First-principles data

BeCN2 (I-4m2), (100) surface, 11.8 Å film; r2SCAN+rVV10; surface formation energy 0.66 J m-2
monoclinic Zn3Ta2O8 (#15), Sb_Zn (site 2 of 2), 1 in 6; r2SCAN+D3(BJ)-ATM (remark: doubtful: it includes the strain energy of another functional's geometry); ΔE_sub 3.67 eV
layered perovskite distrontium ruthenate(001) slab (#139), 6.3 Å film; GGA-PBEsol; DOS near EF (about ±0.2 eV) 0.510 states/eV per atom
tetragonal Y8CuAu5Zn2 (#139); BEEF-vdW (remark: doubtful: it includes the strain energy of another functional's geometry); ΔHf -0.65 eV/atom
tetragonal Ta4VMo (#139); MACE-MPA-0 (machine-learned potential); transverse acoustic velocity vT in polycrystalline form 1.869 km/s; Debye characteristic temperature from elastic data 244.5 K
hexagonal SrAs (#187), Pb_As, 6.25% Pb; r²SCAN; a-axis length 4.879 Å; c 6.148 Å; average distance from the dopant site to its nearest neighbor 2.937 Å; atomic volume change ΔΩ/Ω0 1.877 %
trigonal RhCu2(0001) slab (#164), 12.5 Å film; HSE (remark: doubtful: it includes the strain energy of another functional's geometry); surface formation energy 1.51 J m-2
hexagonal CsRbLa2O4 (#187); HSE; ΔHf -2.63 eV/atom
hexagonal perovskite barium nickelate; HSE; calculated widest band gap in the vicinity of the Fermi level 3.166 eV; calculated gap between the highest occupied and lowest unoccupied levels 3.166 eV
monoclinic LiVF6 (#12), O_F (site 2 of 2), 16.7% O; PBEsol+U+SOC; net spin magnetization integrated over the cell 1 μ_B; maximum atom-resolved spin moment 0.659 μ_B; magnitude of the largest atomic orbital magnetic moment 0.002 μ_B
monoclinic Hf2ZrS4Se2 (#8); rVV10; bulk modulus 38 GPa
ScIn5N6 (P3m1); r2SCAN0; calculated widest band gap in the vicinity of the Fermi level 2.137 eV; calculated gap between the highest occupied and lowest unoccupied levels 2.137 eV